First-principles data

crystal & space group & system & method & result \\
\hline
In$_6$P$_2$AsSb$_3$ & No. 6 & Bi replacing Sb (site 3 of 3), 1 out of 6 & r²SCAN & substitution energy E$_{sub}$ 0.45 eV \\
Ru$_2$RhAl$_3$ (10$\bar{1}$0) & No. 164 & thickness t = 14.6 Å & HSE & theoretical band gap E$_g$ 0.00 eV \\
Mg$_4$Pd$_3$ & No. 148 & Ag replacing Pd, 1 out of 12 & r²SCAN & substitution energy E$_{sub}$ 1.02 eV \\
Cd2Zn5Te7 & P1 & Bi substituting for Te (site 7 of 7), 1 in 14 & r²SCAN & theoretical width of the largest electronic gap close to E$_F$ 1.159 eV; theoretical energy of the lowest unoccupied state relative to the highest occupied state 0.000 eV \\